Computed values

[rev-vdW-DF2] NiCl₂(ads) on the mixed Ni–Si termination of NiSi(010) (unit cell edges b < a < c) (remark: some starts fell apart, so it may be short-lived): shortest bond from adsorbate Ni to surface Si = 2.24 Å, shortest bond from adsorbate Ni to surface Ni = 2.51 Å, shortest bond from adsorbate Cl to surface Si = 2.19 Å, shortest bond from adsorbate Cl to surface Ni = 2.29 Å, longest Ni-Cl bond length within the adsorbate = 2.58 Å
[r2SCAN+rVV10] (In, H) co-doped anatase TiO₂ (1 In_Ti + 1 H_i in 16 f.u.), most favorable arrangement found, cell and ions relaxed, space group Pm, axes referred to ideal anatase, a ≤ b (remark: not checked against measurements; the cell is polar, so this may be a frozen ferroelectric's response; includes local shifts around the defects): ionic polarization from formal charges = 1.9 μC/cm²